First-principles data

compound	space group	system	method	result
AgAl3Cu2Pt3	No. 25	-	TM	density of states within about 0.2 eV of the Fermi energy 0.413 states/eV per atom
C7Mo3Si4	No. 160	at p = 5 GPa	DFT-r2SCAN	lattice parameter a 3.081 Å; unit cell dimension c 56.87 Å; density ρ 5.161 g/cm3; average nearest-neighbour interatomic distance 1.902 Å; shortest C–neighbor distance in the first coordination shell 1.852 Å; longest C–X distance (X = first-shell neighbor) 2.095 Å
In2MgS3	No. 164	in the unit cell of MgY2S3	DFT-PBEsol	density of states within about 0.2 eV of the Fermi energy 0.367 states/eV per atom; shear modulus (VRH average) 31.52 GPa; isotropic Young's modulus in the Voigt–Reuss–Hill (VRH) scheme 83.99 GPa; elastic stiffness constant C11 122.8 GPa; elastic stiffness constant C12 54.16 GPa; elastic stiffness constant C13 69.42 GPa
CdB2GeO6	R-3	-	TASK	directionally averaged hole effective mass (harmonic mean) 1.441 m_e